First-principles data

BaCdIn2Cl6 (R-3)
functional: r2SCAN+rVV10
volume: 31 Å³/atom